DD-PBE0 on HSE06 geometries predicts that a calcium–copper defect pair (Ca_Al–Cu_i) in sapphire (Al2O3) (charge -1, spin 1/2, about C3 symmetry, nucleus: Cu with 6 O at 2.10 to 2.24 Å and 1 Al at 2.14 Å, part of the defect, 2.14 Å from the atom with the most spin) (remark: transition-metal guests' couplings missed their lab check; this charge is never the stable one; the orbital term is left out, and may be large) has an axial ⁶³Cu hyperfine coupling b (A∥ = a + 2b) of 90.6 MHz. BEEF-vdW on rev-vdW-DF2 geometries predicts that an ordered monolayer of the amine C4H11N (R-NH2 → RNH2*, R = butyl) on clean rutile SnO2 (110) surface (remark: this kind of calculation missed its lab check; sensitive to the slab's thickness; at one density or more, not every molecule is bonded to the surface) has a packing density with the lowest energy per molecule (out of 2.33, 3.11 and 4.66) of 2.33 molecules/nm². r²SCAN+rVV10 predicts that the band of the bend of OH bonded to Hf and Ta (mixed with the Ta-O stretch of OH bonded to Ta; bend of OH bonded to Ta; the higher in wavenumber of 2 such; 2 modes per cell) at the reacting site after the step Ta-O-H* + HfCl4 → Ta-O-HfCl3* + HCl (earlier: TaCl5 binds at O-H and loses Cl as HCl, then H2O replaces the grafted group's Cl with OH, releasing HCl (four times)) on α-cristobalite SiO2(101) slab bearing 4.9 single silanols (≡Si-OH) per square nanometer of surface (1.6 nm² surface cell) (remark: such values missed their lab check in r2SCAN+rVV10; the product may have lower forms) has a harmonic wavenumber of the band's lowest mode of 786 cm-1, a harmonic wavenumber of the band's highest mode of 812 cm-1, a harmonic wavenumber (as seen by a field normal to the surface) of 806 cm-1 and a harmonic wavenumber (as seen by a field parallel to the surface) of 789 cm-1. harmonic transition-state theory on RPBE//rev-vdW-DF2 predicts that the HCO* → CO* + H* step on Al-terminated D0₂₃-ZrAl3(110) (remark: the barrier may be too low, as DFT didn't follow the whole path) has a log10 of the forward rate constant in s⁻¹ (200 °C) of 3.6, a log10 of the forward rate constant in s⁻¹ (300 °C) of 5.4, a log10 of the forward rate constant in s⁻¹ (400 °C) of 6.6 and a log10 of the backward rate constant in s⁻¹ (300 °C, per site at unit coverages) of 3.2. RPBE//rev-vdW-DF2 gives the reaction HCOOH* → HCOO* + H* on Rh(111) precovered with 1.3 (Cp) per nm² (1.57 nm² cell) (remark: any barrier to entering the layer is left out) an energy of the transition state relative to the gas-phase reactant of 0.40 eV. HSE06 on r²SCAN geometries predicts that an In atom (bonded to 6 O at 2.07 to 2.41 Å) in amorphous 3:2:1 indium-gallium-zinc oxide (melt-quench model no. 8, without defects) (remark: such values missed their lab check, which had only other elements; a learned potential made the glass; the sign means little, as η is near 1) has a quadrupole coupling C_Q of ¹¹⁵In of -214 MHz. r²SCAN+rVV10 on rescaled r²SCAN geometries predicts that an interstitial bromine atom in Mo3Si (Pm-3n) (ground-state site, Br next to 1 Si and 3 Mo, Si displaced from lattice positions, reference Br2(g)) (remark: not checked against measurements; the small cell strains the interstitial, raising its energy) has a solution energy (without zero-point energy) of 9.98 eV and a solution energy (with zero-point energy from r2SCAN) of 10.01 eV. r²SCAN+rVV10 predicts that an MFM capacitor at V = 0 (film: Pca21 Hf0.5Zr0.5O2 (111), both electrodes: Ru (0001)) (6 cation planes thick, ordered alloy, hcp Ru strained to fit the film, abrupt single-domain model, polarization counted from cubic fluorite, with V in place of all the outermost cations and 1/2 O added for each outermost cation at its top interface, polarized away from the top interface, planes counted from the interface that the polarization points away from) (remark: not checked against measurements) has an out-of-plane polar cation-anion offset in cation plane 1 of 0.26 Å, an out-of-plane polar cation-anion offset in cation plane 2 of 0.16 Å, an out-of-plane polar cation-anion offset in cation plane 3 of 0.16 Å, an out-of-plane polar cation-anion offset in cation plane 4 of 0.16 Å, an out-of-plane polar cation-anion offset in cation plane 5 of 0.16 Å and an out-of-plane polar cation-anion offset in cation plane 6 of 0.21 Å. r2SCAN meta-GGA predicts that an O atom (bonded to 3 Ga; 3.81 Å from the defect) at an O vacancy (charge +2; the missing O was bonded to 3 Ga; nearest metals Ga at 1.6 Å, Ga at 2.0 Å, Ga at 2.1 Å, Ga at 3.6 Å and Ga at 3.6 Å) in amorphous Ga2O3 (remark: not checked against measurements; a learned potential made the glass; includes a lasting rearrangement of the glass; without the cell's charged background, about 0.2 eV higher per unit of positive charge; with the core hole its sign may differ) has an initial-state O 1s binding-energy shift (relative to its element's mean in the defect-free film) of 0.41 eV and an initial-state O 1s binding-energy shift (relative to the same atom without the defect) of 0.65 eV. r²SCAN + harmonic transition-state theory gives B migration by the interstitial mechanism in IrO2 (P42/mnm) (in the fastest direction, along [001], under 1 bar each of B2H6 and H2, as if the solution stayed dilute and no compound formed) (remark: not checked against measurements; beyond the dilute limit, so only a formal value) a log10 of the permeability in atoms/(m s) (100 °C) of 15.1, a log10 of the permeability in atoms/(m s) (400 °C) of 20.7 and a log10 of the permeability in atoms/(m s) (800 °C) of 23.4. PBEsol on r²SCAN geometries predicts that Au migration by the vacancy mechanism in ScAl (Pm-3m) (on Sc's site, paired with a vacancy of Sc) (remark: the same calculation in r2SCAN missed its lab check; the whole cell distorts, so it may depend on the cell's size; an upper bound) has an activation energy of diffusion at a fixed vacancy concentration of 1.16 eV. r2SCAN meta-GGA gives a lithium–phosphorus defect pair (Li_Ga–P_N) in wurtzite GaN (charge -2, C3v symmetry, local vibrational mode: the 5th highest of 7, mostly of atoms other than the defect's Li, 2-fold degenerate, in a phonon gap) a share of the mode's kinetic energy (on a P 2.22 Å from the defect's Li) of 0.71 and a share of the mode's kinetic energy (on a nearby Ga) of 0.08. r2SCAN meta-GGA gives an additional silver atom in the amorphous In2O3 matrix (mean over the most stable site of each cell) (remark: not checked against measurements; a learned potential made the glass) a transition level above valence band (+2/+1) of 0.46 eV. RPBE gives Cl diffusion along the Σ9 (114)[1-10] symmetric tilt grain boundary in fcc Cu (remark: the same calculation in r2SCAN missed its lab check) a migration barrier of the pair of substitutional Cl and a vacancy on Cu sites (along [1-10]) of 0.72 eV, a migration barrier of the pair of substitutional Cl and a vacancy on Cu sites (along [22-1]) of 1.04 eV and a migration barrier of the Cl interstitial or interstitialcy (along [1-10]) of 0.65 eV. DD-RSH-CAM gives a substitutional vanadium impurity at the indium site in ordered In0.5Al0.5P (P-4m2) (remark: this method missed its lab check) a highest stable charge of 0.00 e and a lowest stable charge of -1 e. r²SCAN+rVV10 on rescaled r²SCAN geometries predicts that Ar trapped at a vacancy of Si in RuSi (Pm-3m) (Ar next to 8 Ru and 6 Si) (remark: not checked against measurements; the small cell strains the interstitial, raising its energy) has a binding energy of interstitial Ar to the vacancy (positive if they attract, without zero-point energy) of 6.54 eV and a binding energy of interstitial Ar to the vacancy (positive if they attract, with zero-point energy from r2SCAN) of 6.54 eV. r²SCAN ΔSCF on r²SCAN+rVV10 geometries gives an O atom (bonded to N, and to Ta of the surface) of intact adsorbed NO on clean, distorted cubic TaN(100) surface (areal coverage of 0.65 per square nanometer) (remark: not checked against measurements; the thin slab distorts; the surface is metastable, as it has a lower form; the slab is probably too thin, so it may be 0.4 eV off; a bond of the surface opens) a core-level O 1s binding-energy shift (relative to O bonded to 2 H in gaseous H2O, after adding the adsorbate-free surface's work function) of -4.71 eV, an initial-state part of the O 1s shift (relative to O bonded to 2 H in gaseous H2O, after adding the adsorbate-free surface's work function) of 0.60 eV and a final-state (screening) part of the O 1s shift (relative to O bonded to 2 H in gaseous H2O, after adding the adsorbate-free surface's work function) of -5.31 eV. GGA-PBEsol predicts that randomly placed interstitial B atoms in Al3Sc (Pm-3m) (2.9 per 100 lattice sites) has a typical distance from B to the nearest B of 5.58 Å, a typical distance from B to the nearest Sc of 2.21 Å, a typical distance from B to the nearest Al of 2.08 Å, a typical distance from Sc to the nearest Sc of 4.06 Å, a typical distance from Sc to the nearest Al of 2.86 Å and a typical distance from Al to the nearest Al of 2.86 Å. RPBE on rescaled PBEsol geometries predicts that a free-standing 1 nm diameter [100] nanowire of Ni (Fm-3m) (26 atoms per repeat) (remark: a lower magnetic state may have been missed) has a largest atomic magnetic moment of 0.82 μB, a lowest atomic magnetic moment (negative if opposed to the largest) of 0.67 μB and a net sum of the atomic magnetic moments (per 26-atom cell) of 19.08 μB. RPBE//r²SCAN+rVV10 gives the etch step H2O2(g) → H2O (near the surface, with no covalent bond to it) + O (on the site's neighbour Si and a further Si), with the surface's Si-Si parted (the first reaction of H2O2 near the Si-Si back bond of (*Si)2(*SiH)SiH; biaxially strained by -2%) on Si(100)-(2×1):H with one H per dimer atom (cell area 1.14 nm²) (remark: r2SCAN+rVV10 missed its lab check on barriers; a structure isn't fully relaxed; another bond may react more easily) a reverse barrier of 2.95 eV. r2SCAN meta-GGA gives a Ga atom (bonded to 5 O; 3.26 Å from the defect) at interstitial H (charge -1; as H on metal; nearest metals Ga at 1.6 Å, In at 2.1 Å, Ga at 3.0 Å, Ga at 3.0 Å and Ga at 3.3 Å) in amorphous In-Ga-O with In:Ga = 1:5 (remark: not checked against measurements; a learned potential made the glass; usually not the lowest form at this charge; without the cell's charged background, about 0.2 eV higher per unit of positive charge; with the core hole its sign may differ) an initial-state Ga 1s binding-energy shift (relative to its element's mean in the defect-free film) of -0.27 eV and an initial-state Ga 1s binding-energy shift (relative to the same atom without the defect) of -0.18 eV. r²SCAN+rVV10 with PBEsol's Born charges and ε∞ gives a (101)-oriented TiO2/ZrO2 superlattice in the rutile structure (1 and 3 cation planes in turn, stress-free, space group Pc, the ideal rutile cell's axes, single domain at 0 K and fixed strain) (remark: this method missed its lab check; the cell is polar, so this may be a frozen ferroelectric's response; undoped rutile TiO2 comes out much too soft) a lowest principal static permittivity of 33.7, a middle principal static permittivity of 41.9 and a highest principal static permittivity of 42.9. PBEsol ΔSCF on r²SCAN geometries gives Ge on Zr's site next to Mg on Zr's site in monoclinic ZrO2 (P21/c) (charge -2, atom: Mg with 7 O at 2.09 to 2.65 Å, part of the defect) (remark: such values missed their lab check, which had only other elements; the frozen core may make Mg's shifts 10 to 20% too large) a core-level Mg 2p binding-energy shift (relative to Mg on Zr's site at charge -2) of 0.24 eV. r²SCAN+rVV10 predicts that 2H-WS2 (P63/mmc) with F on 6.25% of the S sites (2.3×10²¹ cm⁻³) (bulk layered crystal, periodic array of neutral dopants, at the undoped r2SCAN+rVV10 lattice, a competing form, site symmetry 3m) (remark: not checked against measurements) has an energy relative to the preferred form with site symmetry m of 0.21 eV, a mean nearest-neighbor distance of F of 2.299 Å, a displacement of F from the lattice site of 0.18 Å and a magnetic moment per dopant of 1 μB. HSE06 on r²SCAN geometries predicts that an O atom (bonded to 2 Ga and 1 Zn; 3.64 Å from the defect) (the lower in coupling of 2 such) at interstitial H (charge -1; as H on metal; nearest metals Zn at 1.6 Å, Ga at 1.9 Å, Ga at 2.9 Å, Ga at 2.9 Å and Ga at 3.0 Å) in amorphous Ga-Zn-O with Ga:Zn = 2:1 (remark: such values missed their lab check; a learned potential made the glass; usually not the lowest form at this charge) has a quadrupole coupling C_Q of ¹⁷O of 4.03 MHz. r²SCAN+rVV10 gives the reaction N-H* + Zr(MeCp)2Me(OMe) → N-Zr(MeCp)2(OMe)* + CH4 (first ligand exchange) on (0001) face of β-Si3N4 bearing 6.0 NH2 and 6.0 NH per 100 Å² (cell area 1.50 nm²) a zero-point correction to the activation barrier (from the adsorbed state) of -0.09 eV, a zero-point correction to the transition-state energy (relative to the separated reactants) of -0.08 eV, a zero-point correction to the adsorption energy before reaction of 0.01 eV and a zero-point correction to the reaction energy (from the separated reactants to the separated products) of -0.05 eV. LAK ΔSCF on r²SCAN geometries predicts that a Zn atom (neighbours O at 1.96, 1.97 and 1.98 Å; H at 1.64 Å; nearest metal Zn at 2.73 Å; 1.64 Å from the defect) at an O vacancy holding two H (charge 0; as two H on metals; the missing O was bonded to 1 Ga and 3 Zn; nearest metals Zn at 1.9 Å, Zn at 2.0 Å, Zn at 2.5 Å, Ga at 3.2 Å and Zn at 3.3 Å) in amorphous 2:1:3 indium-gallium-zinc oxide (remark: not checked against measurements; a learned potential made the glass) has a core-level Zn 2p binding-energy shift (relative to its element's mean in the defect-free film) of -0.19 eV. binary-encounter-Bethe (BEB) theory on Hartree-Fock orbitals with an ωB97M-V threshold gives gaseous Mg(NEtMe)2 (name: bis(ethylmethylamido)magnesium) (remark: not checked against measurements) a total electron-impact ionization cross section at 8 eV of 0.203 Å², a total electron-impact ionization cross section at 10 eV of 0.988 Å², a total electron-impact ionization cross section at 12 eV of 1.87 Å², a total electron-impact ionization cross section at 15 eV of 3.90 Å², a total electron-impact ionization cross section at 20 eV of 8.89 Å² and a total electron-impact ionization cross section at 30 eV of 16.3 Å². HSE06 on r²SCAN geometries gives MgZnO2 in space group Pmc2₁ doped to 1.3×10²¹ cm⁻³ with Sn on the Zn sublattice (6.25% of sites) (periodically doped ordered alloy, neutral impurities, r2SCAN cell parameters from before doping, excluding SOC) (remark: not checked against measurements) a calculated mean energy of the Sn s level in the gap (above the valence band edge) of 2.11 eV, a calculated bottom of the Sn s level in the gap (above the valence band edge) of 2.09 eV, a calculated top of the Sn s level in the gap (above the valence band edge) of 2.13 eV, a filling of the Sn s level in the gap of 100 % and a share on Sn of the Sn s level in the gap of 32 %. r2SCAN meta-GGA gives an Al vacancy near the interface of Si3N4 on the polar faces of Al0.25Ga0.75N (3.9 Å into the Al0.25Ga0.75N from interface 2, the N face, (000-1), of Al0.25Ga0.75N against Si3N4, at a site bonded to 4 N) (remark: one site in one model; one charge is only metastable; the defect moves or rebonds away from this site; the same calculation in HSE06 missed its lab check) a transition level above valence band of Al0.25Ga0.75N (+2/+1) of -0.14 eV. r²SCAN+rVV10//rev-vdW-DF2 gives the elementary step POF3* + * → PF2O* + F* on Pt(111) (remark: not checked against measurements) a reaction energy (each species adsorbed separately) of 0.03 eV. r²SCAN+rVV10 predicts that SiMe3(NHSiMe3) adsorbed on chlorinated monoclinic HfO2(-111), with 2.3 terminal Cl and 6.9 bridging Cl per nm² (coverage 0.76 per nm², intact) has a net Bader charge on the adsorbate of 0.01 e and a vacuum level shift on adsorption of -0.01 eV.